Calculated properties

Formula; Space group; System; Functional; Remark; Result
β-gallium oxide; -; gallium-site vacancy, 4-fold O-coordinated Ga site, mean distance 1.84 Å, total magnetic moment 2 μB for q = -1 and 1 μB for q = -2, metastable configuration for q = -2; DD-r2SCAN; "one charge is never the lowest (negative U); the host also self-traps holes; from an extrapolated curve; such barriers missed their lab check, and real ones can be far lower"; classical thermal barrier for hole capture from the 1D configuration-coordinate model, starting charge state -2 0.68 eV
amidinate ligand transfer to the Al/Rh-terminated RhAl(110) surface (AlH2(Me-amd)* → AlH2* + Me-amd*); -; Me-amd: N,N'-dimethylacetamidinate; optB88-vdW//rev-vdW-DF2; "the same calculation in rev-vdW-DF2 missed its lab check; only an estimate, as no saddle converged; further bonds break past the saddle"; "E_a from the adsorbed reactant 1.93 eV; TS energy vs. gas-phase reactant -1.33 eV"
amorphous gallium-zinc oxide (1:2 Ga:Zn); -; "Ga atom (neighbours O at 1.81, 1.85, 1.86 and 1.87 Å; nearest metal Zn at 2.75 Å; 4.11 Å from the defect) at an O vacancy (charge +1; the missing O was bonded to 1 Ga and 3 Zn; nearest metals Ga at 1.6 Å, Zn at 2.0 Å, Zn at 2.2 Å, Zn at 2.3 Å and Zn at 3.2 Å)"; HSE06 on r2SCAN geometries; "not checked against measurements; a learned potential made the glass; this method's Ga and In couplings were 30 to 70% too small in two measured radicals; the isotropic part lacks core polarization; this form is never the stable one in HSE06"; "isotropic average Tr(A)/3 of the ⁶⁹Ga hyperfine tensor 42.8 MHz; principal hyperfine parameter A_ii(⁶⁹Ga), smallest by absolute value 40.7 MHz; ⁶⁹Ga hyperfine coupling A_yy (intermediate-magnitude principal value) 40.8 MHz; largest-magnitude principal value of the ⁶⁹Ga hyperfine tensor 46.8 MHz"
the aqueous cleavage of the Si-Ge bond of Si(SiH3)2(OH)-GeH3 (a cluster model of SiGe) by HF; -; 3 further explicit waters, etchant at 1 mol/L, associative path; ωB97M-V/SMD//B3LYP-D4; this method missed its lab check; "relative Gibbs energy of the pre-reactive complex (25 °C, separated reactants as zero) 21.0 kJ/mol; ΔG(separated reactants → TS1) for Si-F formation with 2 H transfers at 25 °C 56.8 kJ/mol; G(first intermediate, adduct) − G(separated reactants) at 25 °C 52.4 kJ/mol; ΔG of TS2 vs. separated reactants (Si–Ge cleavage, 25 °C) 73.2 kJ/mol; Gibbs free energy of the second intermediate (bond cleaved, new group on the central atom) relative to the separated reactants at 25 °C 61.4 kJ/mol; Gibbs energy ΔG of the post-reactive complex relative to the reactants at infinite separation (25 °C) -68.3 kJ/mol"
loss of one H atom from adsorbed CH2CHCH2 to the Mo(110) surface, leaving CH2CHCH* and H*; -; -; harmonic transition-state theory on r2SCAN+rVV10//rev-vdW-DF2; the same calculation in rev-vdW-DF2 missed its lab check on barriers; "log10 of the forward rate coefficient in s⁻¹ at 200 °C 8.7; log10 of the forward rate coefficient in s⁻¹ at 300 °C 9.6; log10 of the forward rate coefficient in s⁻¹ at 400 °C 10.3; lg(k_rev/s⁻¹) at 300 °C, site-normalised, unit coverages 5.2"
the reactant complex of the gas-phase protolysis Rh(C2H4)2Cp + HCOOH → Rh(C2H4)2(HCOO) + CpH; -; singlet; PW6B95-D3(BJ)//ωB97X-D3(BJ); not checked against measurements; relative enthalpy at 298 K (vs. separated reactants) -35.2 kJ/mol
clean Cu(111) surface; -; 1,2-ethanedithiol adsorbed, 0.88 nm² periodic slab model; transition-state theory on optB88-vdW//r2SCAN+rVV10; not checked against measurements; "Arrhenius E_des for intact molecular desorption at 250 °C 0.87 eV; base-10 logarithm of the rate constant for desorption of the intact molecule in s⁻¹ at 150 °C 6.8; base-10 logarithm of the rate constant for desorption of the intact molecule in s⁻¹ at 250 °C 8.8; base-10 logarithm of the rate constant for desorption of the intact molecule in s⁻¹ at 350 °C 10.1; base-10 logarithm of the rate constant for desorption of the intact molecule in s⁻¹ at 450 °C 11.0"
the gas-phase dissociative ionization e⁻ + FeH2 → FeH⁺ + H + 2 e⁻; -; -; PBE0-D3(BJ)//ωB97X-D3(BJ); not checked against measurements; E_th (thermochemical, 0 K) 10.24 eV
wurtzite GaN with Lu on 33.3% of the cation sites; -; stress-free, one quasi-random Ga32Lu16N48 cell, single domain; r2SCAN+rVV10; not checked against measurements; "e33 1.76 C m⁻²; e31 -0.58 C m⁻²; e15 -0.29 C m⁻²; effective e31 of a clamped film -1.54 C m⁻²"
clean Ru(0001) surface; -; "reaction HfCl4 → HfCl3* + Cl* at a full inhibitor layer of trimethoxy(propyl)silane (bound by Si(nPr)(OMe)3 → SiC6H15O3* + ½ H2; 1.9 per nm²), less one molecule per cell,, lateral cell area 1.57 nm², under 10 Pa of gas"; transition-state theory on r2SCAN+rVV10; "not checked against measurements; the product can fall back, so it assumes a further step that takes 1 s; with estimated vibrations"; "lg(r_net / s⁻¹) per site, competing pathways excluded, T = 150 °C -2.9; lg(r_net / s⁻¹) per site, competing pathways excluded, T = 250 °C -2.2; lg(r_net / s⁻¹) per site, competing pathways excluded, T = 350 °C -1.8"
alpha-alumina; -; chlorine-vacancy pair (Cl(O)–V(Al)), charge +1, spin 1/2, about C1 symmetry, nucleus: Al with 5 O at 1.77 to 2.05 Å and 1 Cl at 2.57 Å, 4.8 Å from the atom with the most spin; HSE; "the ground state is unsure; the isotropic part lacks core polarization"; "²⁷Al principal hyperfine constant A_ii (smallest in magnitude) -3.74 MHz; principal ²⁷Al hyperfine coupling of second-largest magnitude -5.79 MHz; ²⁷Al principal hyperfine constant A_ii (largest in magnitude) -5.93 MHz"
gaseous FeI2(CO)2; -; name: dicarbonyldiiodoiron; ωB97X-D3(BJ); a ground state's spin is unsure; "Fe–I interatomic distance (central atom to ligand) 2.496 angstrom; Fe–C interatomic distance (central atom to ligand) 2.124 angstrom; C–Fe–C interatomic angle 100 °; C-Fe-I bond angle (min.) 102 °; largest carbon–iron–iodine bond angle 103 °; I–Fe–I interatomic angle 140 °"
wurtzite AlN (10-10) slab model (space group P63mc, 2 cation layers, no substrate); -; bare surfaces; r2SCAN+rVV10; "not checked against measurements; it may have no barrier to the lower form; only metastable"; layer-averaged bond length for cation layer 1 (layer 1 outermost, both faces averaged) 1.825 angstrom
a-In–Ga–Zn–O with cation ratio In:Ga:Zn = 2:2:1; -; Zn atom (bonded to 4 O at 1.89 to 2.06 Å), pristine, quenched model 5; LAK on r2SCAN geometries; "such values missed their lab check; a learned potential made the glass; the sign means little, as η is near 1"; QCC C_Q for Zn-67 -23.0 MHz
the gas-phase dissociative electron attachment e⁻ + Mo(CO)5(PMe3) → Mo(CO)4(PMe3)⁻ + CO; -; -; B2GP-PLYP-D3(BJ)//ωB97X-D3(BJ); not checked against measurements; E_th (thermochemical, 0 K) 0.40 eV
CuSe2; Pa-3; r2SCAN structure; r2SCAN + spin-orbit coupling; -; "ballistic conductance per unit area across the (001) plane 0.463 ×10¹⁵ S/m²; ballistic conductance per unit area across the (110) plane 0.481 ×10¹⁵ S/m²; ballistic conductance per unit area across the (111) plane 0.504 ×10¹⁵ S/m²"
polar orthorhombic (Pca21) ZrO2 with Sn on 6.25% of the cation sites; -; stress-free, one quasi-random Zr30Sn2O64 cell, uniform polarization reversal with oxygen crossing the cation planes, through Pbcm; DFT-LDA; "the same calculation in r2SCAN+rVV10 missed its lab check; real films switch at far lower fields"; "forward intrinsic coercive field (maximum-slope estimate from the switching path) 14.0 MV/cm; intrinsic coercive field from the maximum slope of the switching path, backward 13.9 MV/cm"
P–K pair (neutral atoms, isolated); -; energies in the center-of-mass system, collision at zero impact parameter, lowest state found; scalar-relativistic LDA; not checked against measurements; "minimum interatomic separation R_min in a collision at 1 eV 1.973 angstrom; minimum interatomic separation R_min in a collision at 3 eV 1.744 angstrom; minimum interatomic separation R_min in a collision at 10 eV 1.466 angstrom; minimum interatomic separation R_min in a collision at 30 eV 1.217 angstrom; minimum interatomic separation R_min in a collision at 100 eV 0.950 angstrom; minimum interatomic separation R_min in a collision at 300 eV 0.675 angstrom"
[Co(C2H7NO)2(H2O)2]²⁺(aq); -; "octahedral, quartet, ligand bound by 2 alcohol OH and 2 amine N, protonated at coordinated alcohol O ×2; ligand, in any protonation state: ethanolamine"; B3LYP-D4/C-PCM with 12 explicit outer waters; -; "average bond distance between Co and the amine N of the ligand 2.119 angstrom; mean bond length from Co to the ligand's alcohol OH 2.220 Å; average Co–O distance to the coordinated water molecules 2.149 angstrom; number of hydrogen bonds donated to outer-sphere water molecules 7; number of hydrogen bonds accepted from outer-sphere water molecules 4"
m-hafnium oxide; -; titanium-vacancy pair (Ti(Hf)–V(O)), charge -2, spin 1, on the O site with 4 Hf at a mean 2.20 Å, about C1 symmetry, nucleus: O with 2 Hf at 1.98 to 2.04 Å and 1 Ti at 2.17 Å, 2.17 Å from the atom with the most spin; PBEsol on HSE06 geometries; -; "¹⁷O Fermi contact term 2.86 MHz; axial component of the ¹⁷O hyperfine tensor, (A∥ − A_iso)/2 -0.70 MHz; local spin population from Voronoi analysis 0.034 electrons"
zinc-blende ZnSe; F-43m; interstitial Li, with the pure elements as reservoirs; HSE; "a lower state may be missing; not checked against measurements"; "defect formation energy E^f for a mid-gap Fermi level -0.93 eV; defect charge state q (E_F at midgap) 1 e; defect formation energy at the valence band maximum (q = +1) -2.14 eV"
dissociation of adsorbed CH3O into adsorbed CH3 and O on Mo/N-terminated β-Mo2N(001); -; -; rev-vdW-DF2; this method missed its lab check; E_a from the adsorbed reactant 1.31 eV
disilicon dinitride oxide (Si2N2O); Cmc21, No. 36; carbon dopant on a nitrogen site, charge 0, spin 1/2, about C1 symmetry, nucleus: Si with 1 O at 1.62 Å and 3 N at 1.72 to 1.73 Å, 4.44 Å from the atom with the most spin; DD-PBE0 on HSE06 geometries; -; local spin population from Voronoi analysis 0.003 electrons
amorphous Si3N4 with 4.3×10¹⁴ cm⁻² NH2 and 4.3×10¹⁴ cm⁻² NH; -; "reaction [C2H3O2]* + Mo(PhEt)2 → [C2H3O2]Mo(PhEt)* + PhEt (Mo(PhEt)2 = bis(ethylbenzene)molybdenum) at a full inhibitor layer of acetic acid (bound by AcOH + NH2* → C2H3O2* + NH3; 4.3 per nm²), 1.16 nm² periodic slab model"; HSE06-D3(BJ)//r2SCAN+rVV10; "not checked against measurements; its edge-sharing tetrahedra may be unusually reactive; one patch of a glass that a learned potential made; the slab has a lower form"; "reaction energy from the separated reactants to the adsorbed products 0.98 eV; E(separated products) − E(separated reactants) 0.56 eV"
InGaZnO4 in a low-density amorphous state at 5.53 g/cm³; -; "O vacancy (charge +1; the missing O was bonded to 2 Ga and 3 Zn; nearest metals Ga at 1.6 Å, Zn at 2.3 Å, Zn at 2.4 Å, Ga at 2.4 Å and Zn at 2.4 Å)"; LAK on r2SCAN geometries; "not checked against measurements; a learned potential made the glass; this form is never the stable one in HSE06"; "standard deviation σ of the entire In, Ga and H hyperfine pattern in ESR 70.0 mT; RMS field spread σ_B of the whole In, Ga and H EPR hyperfine pattern about its center of gravity (largest single-nucleus contribution excluded) 14.0 mT; spin PR (fraction of the ~170-atom supercell) 0.046"
NHNH on W(110); -; -; RPBE//rev-vdW-DF2; the same calculation in rev-vdW-DF2 missed its lab check; "adsorption energy (negative values indicate binding) -2.95 eV; formation energy relative to NH3(g) and H2(g) 0.31 eV"
N on O's site in amorphous In-Ga-Zn oxide (In:Ga:Zn = 1:1:4); -; at an O site originally bonded to Ga at 1.82 Å, Zn at 1.89 Å, Zn at 1.92 Å; DD-PBE0; "a learned potential made the glass; not checked against measurements, and a related check on crystals missed; a single hole may be bound too weakly; one site in one model"; "(+/0) defect level below the bottom of the conduction band 2.17 eV; (0/-) defect level below the bottom of the conduction band 0.24 eV; (+/0) defect level above the top of the valence band 1.15 eV; (0/-) defect level above the top of the valence band 3.08 eV"
gaseous MoH2(CH3)Cp; -; -; ωB97M-V//ωB97X-D3(BJ); -; spin multiplicity of the ground state 1
Sr substituting for Zr at the 180° domain wall on (010) in ferroelectric orthorhombic (Pca2_1) ZrO2; -; defect of charge -2 at (0, 0, 0) in paraelectric parent coordinates, one per 54 Å² of Pbca-like wall, tetragonal pattern inverted, polar layers unshifted, oxygen traversing the cation plane as the wall advances; r2SCAN+rVV10; "not checked against measurements; uncorrected for its images' field, which can attract the wall"; "barrier to the wall stepping through the defect in the more favorable direction 0.647 eV; energy barrier for the domain wall to step through the defect in the harder direction 0.730 eV; largest overall uphill energy for the domain wall to get past the defect, easier of the two directions 0.763 eV; overall activation energy for the domain wall to cross the defect, harder direction 0.856 eV"
silicon (Si); Fd-3m, No. 227; ordered alloy with Zn substituting for 1 of 16 Si atoms, neutral Si15Zn supercell, space group F-43m, uniaxial tension along [111], all other stress components relaxed; RPBE; -; "true tensile stress σ at ε = 15% 15.6 GPa; true tensile stress σ at ε = 17.5% 16.4 GPa; true tensile stress σ at ε = 18.6% 16.4 GPa; true tensile stress σ at ε = 20% 16.3 GPa; true tensile stress σ at ε = 22.5% 15.5 GPa"
sphalerite-structure AlN:(Zn,V) with 4.17 at.% Zn and 2.08 at.% V relative to all cations; -; zero external stress, random alloy modelled by one Al45Zn2VN48 SQS; HSE06 on r2SCAN+rVV10 geometries; not checked against measurements; "valence band edge relative to the wurtzite VBM, with levels aligned at the anions 0.77 eV; conduction band minimum relative to that of the wurtzite phase, anion-aligned -0.08 eV"
Co–Ta pair (neutral atoms, isolated); -; zero of energy at infinitely separated atoms, lowest electronic state obtained; scalar-relativistic MP2; not checked against measurements; "V(r = 0.3 Å) 10745.1 eV; V(r = 0.35 Å) 7104.3 eV; V(r = 0.4 Å) 4786.3 eV; V(r = 0.8 Å) 376.2 eV; V(r = 0.9 Å) 211.8 eV"